Calculated properties

MoCl₄(ads) on Si-terminated t-MoSi₂(112) (H precoverage = 7.3 nm⁻²) (1.24 nm² cell) was studied in r2SCAN+rVV10//rev-vdW-DF2 (remark: the same calculation in rev-vdW-DF2 missed its lab check on clean surfaces; it may split as it lands), where its adsorption energy penalty vs. the clean surface (positive = weaker binding) equals 0.60 eV.
An As atom occupying an O lattice site in monoclinic zirconia in #14 (on the O site with 3 Zr neighbours at a mean 2.09 Å, net spin 1 μB at charge 0 and 0 μB at charge -1) was studied in r2SCAN meta-GGA (remark: it has rearranged away from the named sites; one charge is never the lowest (negative U); the host also self-traps holes; such energies were too low in their lab check), where its vertical emission energy for radiative capture of a hole by the defect in charge state -1 equals 1.82 eV and its vertical photoionization energy for hole emission from charge state 0 equals 3.48 eV.
Within TASK, Sn on Ga's site near the interface of amorphous SiO2 on amorphous InGaZnO4 (model 2) (4.8 Å into the amorphous InGaZnO4 from interface 1, at a site bonded to 5 O) (remark: one site in one model; shallow levels aren't counted) is found to have a charge state stable throughout the band gap of amorphous InGaZnO₄ of 1 e.
Within r2SCAN meta-GGA, an O atom (bonded to 3 Ga; 2.51 Å from the defect) at an O vacancy with one H 3.0 Å away (charge -1; as H on metal; the missing O was bonded to 3 Ga; the metals nearest to the vacant site are Ga at 1.0 Å, Ga at 1.8 Å, Ga at 2.5 Å, Ga at 3.0 Å and Ga at 3.2 Å) in Ga₂O₃ (amorphous) (remark: such values missed their lab check; a learned potential made the glass; metals trap two of the electrons; includes a lasting rearrangement of the glass) is found to have a ¹⁷O quadrupolar coupling constant C_Q of 6.21 MHz and a ηQ of 0.10.
the intermediate in the aqueous cleavage of the Si-N bond of Si(OH)3-NH2 (a cluster model of silicon nitride) by HF2⁻ (2 further explicit waters, etchant at 1 mol/L, associative path; at this point: adduct) was studied in ωB97M-V/SMD//B3LYP-D4, where its Wiberg index of the scissile Si–N bond to the leaving group equals 0.45, its charge of the central Si in Knizia's intrinsic atomic orbital scheme equals 1.91 e, its leaving-nitrogen IAO charge equals -0.79 e and its Wiberg bond order of the new Si–F bond equals 0.51.
Ca on Al's site next to Li on Al's site in wurtzite AlN in P63mc (charge 0, spin 1/2, about C1 symmetry, nucleus: Al with 4 N at 1.84 to 1.96 Å, 2.79 Å from the atom with the most spin) was studied in HSE06 hybrid DFT (remark: the isotropic part lacks core polarization), where its a_iso(²⁷Al) equals -6.28 MHz and its b(²⁷Al) = (A∥ − A_iso)/2 equals 2.02 MHz.
A recoiling N atom in GaN in P63mc (wurtzite structure, bonded to 4 Ga, 192-atom cell at 0 K, kicked about 3° off [11-20], 38° from pointing at a bonded neighbour, on a line that passes 0.2 Å from the N atom 3.2 Å ahead, one trajectory after a recoil of 15.7 eV) was studied in r2SCAN meta-GGA (remark: not checked against measurements), where its highest potential energy of any trajectory frame, referenced to the ideal crystal equals 13.15 eV.
Interstitial N in bixbyite In2O3 in Ia-3 (net spin 2 μB at charge +1 and 1 μB at charge 0) was studied in HSE06 hybrid DFT (remark: such barriers missed their lab check, and real ones can be far lower), where its classical electron capture barrier at charge +1 from the configuration coordinate diagram equals 0.14 eV.
A Zn atom (bonded to 4 O at 1.94 to 2.04 Å) in In-Zn-O in the amorphous phase (In:Zn at. ratio 1:3) (defect-free, quenched sample 5) was studied in r2SCAN meta-GGA (remark: such values missed their lab check; a learned potential made the glass; the sign means little, as η is near 1), where its ⁶⁷Zn NQCC (C_Q) equals 13.0 MHz and its ηQ equals 0.95.
gaseous CoCp(chd) (name: (1,3-cyclohexadiene)(cyclopentadienyl)cobalt) was studied in ωB97M-V//ωB97X-D3(BJ) (remark: not checked against measurements; the double hybrid and the other functionals disagree; spin-contaminated), where its EA (adiabatic) equals 0.11 eV and its vertical detachment energy (VDE) of the anion equals 0.41 eV.
Within r2SCAN on r2SCAN+rVV10 geometries, a free-standing (-111) film of 6 cation layers cut from monoclinic (P21/c) ZrO2 (bare, doped with 2 Sm for Zr and 1 O vacancy per 44 Å² cell, dopants in the middle layers) (remark: not checked against measurements) is found to have a samarium dissolution energy (bixbyite Sm₂O₃ in, monoclinic ZrO₂ out) of 0.750 eV per Sm and an absolute change on doping in the vacuum-level difference between the two faces of 0.51 eV.
the reactant complex of the gas-phase abstraction Pt(acac)2 + CH3 → Pt(CH3C(O)CHC(CH2)O)(acac) + CH4 (doublet; acac: acetylacetonate) was studied in PW6B95-D3(BJ)//ωB97X-D3(BJ) (remark: not checked against measurements), where its enthalpy relative to the separated reactants at 298 K equals -5.6 kJ mol⁻¹.